Simulation summary

Crystal, Symmetry, Case, Functional, Remark, DOS near EF (about ±0.2 eV) [states/eV per atom]
SnZnY, P6_3/mmc, "ε_biax = +1% in the (0001) plane, all other strains zero", AM05, -, 0.481
AgPt4Sr2Sb3, P-4m2, -, OFR2, doubtful, 0.381